Computed values

ZnHgSe2 (P63mc, hexagonal) was studied in SevenNet-l3i5+D3(BJ) (machine-learned potential) (remark: without LO-TO splitting), where its top zone-centre optical mode equals 208 cm-1.
Within SevenNet-0 (machine-learned potential), ZrVGe4 (F222) (remark: without LO-TO splitting) is found to have a top zone-centre optical mode of 232 cm-1.
ZrSnS4 (P2/m) was studied in LDA (remark: without LO-TO splitting), where its top zone-centre optical mode equals 336 cm-1.
Fe3Co7 (P3m1, trigonal) was studied in PET-OMat-S (machine-learned potential) (remark: without LO-TO splitting), where its top zone-centre optical mode equals 267 cm-1.
Bi2Mg2Ca (P-3m1, trigonal) (-0.5% isotropic strain within the (0001) plane) was studied in r2SCAN (remark: without LO-TO splitting), where its top zone-centre optical mode equals 241 cm-1.
Within PBEsol, a 2D form of niobium diselenide (biaxial in-plane strain ε = +0.5%) (remark: without LO-TO splitting) is found to have a top zone-centre optical mode of 292 cm-1.
Within PET-OMat-S+D3(BJ) (machine-learned potential), Sn3Ge3N8 (Pm) (remark: without LO-TO splitting) is found to have a top zone-centre optical mode of 843 cm-1.
Within LDA, ZnHgTe2 (P-4m2, tetragonal) (remark: without LO-TO splitting) is found to have a top zone-centre optical mode of 181 cm-1.
Hg4STe3 (Pmm2, orthorhombic) was studied in Stillinger-Weber (force field) (remark: without LO-TO splitting), where its top zone-centre optical mode equals 327 cm-1.
Within r2SCAN+rVV10, InZnScO4 (R3m, rhombohedral) (remark: without LO-TO splitting) is found to have a top zone-centre optical mode of 640 cm-1.
Within MACE-MPA-0+D3(BJ) (machine-learned potential), ZrAl2BaO6 (P4/mmm, tetragonal) (remark: without LO-TO splitting) is found to have a top zone-centre optical mode of 851 cm-1.
full-Heusler TiRh2Mn was studied in PET-OMat-S (machine-learned potential) (remark: without LO-TO splitting), where its top zone-centre optical mode equals 221 cm-1.
cubic zirconium mononitride (-1.2% isotropic strain within the (001) plane) was studied in PBEsol (remark: without LO-TO splitting), where its top zone-centre optical mode equals 535 cm-1.
Within PBE, Tl3SbTe3 (R3m) (remark: without LO-TO splitting) is found to have a top zone-centre optical mode of 153 cm-1.
AlCoIrTa (P4mm, tetragonal) was studied in PET-OMat-S (machine-learned potential) (remark: without LO-TO splitting), where its top zone-centre optical mode equals 344 cm-1.
Cd2SSe (R3m, rhombohedral) was studied in SevenNet-0+D3(BJ) (machine-learned potential) (remark: without LO-TO splitting), where its top zone-centre optical mode equals 258 cm-1.